First-principles data

Calculations on tetragonal NaSr2YOs4Si4 (P4/mmm) with DFT (r2SCAN) yield a B_0 of 44 GPa.